Computed values

Crystal	System	Theory	Remark	Integrated IR absorption intensity per cell, polarised along the surface normal [km/mol]
α-cristobalite SiO₂(101) surface with 4.9 single silanol groups per nm²	band of the Si-O stretch of O bonded to Si and Zn (one mode per cell) at the reacting site after the step Zn-O-H* + HfCl4 → Zn-O-HfCl3* + HCl (earlier: ZnMe2 binds at O-H and loses Me as CH4, then H2O replaces the grafted group's Me with OH, releasing CH4), 1.6 nm² cell	r2SCAN+rVV10	not checked against measurements; the product may have lower forms	140